First-principles data

1. Si6Ge5Sn [P3m1], Co substituting for Si (site 3 of 6), 1 in 18: PBEsol unit-cell edge length a 3.956 angstrom, c-axis lattice parameter 19.41 angstrom, ⟨d$_{NN}$⟩ (dopant site, 4-fold coordination) 2.248 angstrom, lattice volume change on a per-atom basis -0.969 %
2. GeSi2N4 [P21/m]: MACE-MPA-0+D3(BJ) (machine-learned potential) formation energy per atom -0.92 eV atom⁻¹
3. VCoSi [I$\bar{4}$m2], neutral Co vacancy ($\mathrm{Vac_{Co}}$), -1% biaxial strain in the (001) plane of the ordered structure, 24-atom supercell: PBEsol mean outward NN displacement Δr around the defect -0.082 angstrom, maximum change in position of a host atom 0.198 angstrom
4. L12 Fe$_{3}$Ni: SCAN magnetization M 2.28 μ_B/atom
5. InAl$_{3}$As$_{4}$ [P$\bar{4}$m2], neutral Al vacancy ($\mathrm{V_{Al}}$) (site 2 of 2), calculated in a cell of 32 atoms: PBE (remark: doubtful) total spin moment m$_{s}$ of the cell 0.174 Bohr magnetons, largest local magnetic moment (spin contribution) 0.017 Bohr magnetons
6. PtTe [R$\bar{3}$m], P atom occupying a Te lattice site ($\mathrm{P_{Te}}$), 25% P doping, +1% biaxial strain in the (0001) plane: rev-vdW-DF2 ⟨d$_{NN}$⟩ (dopant site, 3-fold coordination) 2.400 angstrom, lattice volume change on a per-atom basis -4.891 %
7. rock-salt yttrium nitride (110) surface [Fm$\bar{3}$m], film 10.3 angstroms in thickness: r2SCAN electron affinity 2.01 eV
8. Sc3C2F [P-3m1], neutral F vacancy, 24-atom cell, from the pure elements: SevenNet-0 (machine-learned potential) E$_{form}$ 5.39 eV
9. HZO (001) surface [P2$_{1}$], film 10.5 angstroms in thickness: PBE electron affinity 1.43 eV
10. KCaCO3F [P-6m2], (11-20) surface, 12.7 Å film: PBE+D3(BJ) computed bandgap energy 4.35 eV
11. Cd$_{2}$HgSeTe$_{2}$ [P3m1]: HSEsol computed direct gap E$_{g}$,dir 0.583 eV
12. TiWO5 [Pmn21]: revPBE electron effective mass 0.83 m₀
13. α-MoB2 [P6/mmm], (11-20) surface, 10.6 Å film: vdW-DF-cx density of states within about 0.2 eV of the Fermi energy 0.509 states/eV per atom
14. copper metavanadate (100) surface [P$\bar{1}$], film 10.4 angstroms in thickness: PBEsol largest local magnetic moment (spin contribution) 0.546 Bohr magnetons
15. NiN$_{2}$O$_{6}$ [Pa$\bar{3}$], neutral Ni vacancy ($\mathrm{V_{Ni}}$), calculated in a cell of 36 atoms: PBE mean outward NN displacement Δr around the defect 0.158 angstrom, maximum change in position of a host atom 0.191 angstrom
16. silver [Fm$\bar{3}$m], neutral monovacancy ($\mathrm{V_{Ag}}$), calculated in a cell of 27 atoms: rev-vdW-DF2 (remark: doubtful) density of states within about 0.4 eV of the Fermi energy 0.335 states/eV per atom